First-principles data

AuScSb2 [Cm] by r2SCAN → elastic constant (C44) 52.2 GPa, elastic constant (C55) 10.8 GPa, elastic constant (C66) 16.5 GPa, elastic constant (C15) -7.5 GPa, elastic constant (C25) -4.8 GPa, elastic constant (C35) -2.4 GPa